Simulation summary

* boron nitride [F-43m], B-on-N antisite, charge -1, spin 1/2, about C3v symmetry, nucleus: B with 4 N at 1.56 to 1.57 Å, 4.02 Å from the atom with the most spin, mean of 3 alike: r2SCAN on HSE06 geometries (remark: in a test radical the isotropic part was over 25% off the all-electron value) isotropic ¹¹B hyperfine coupling a 10.7 MHz, axial ¹¹B hyperfine coupling b (A∥ = a + 2b) 1.67 MHz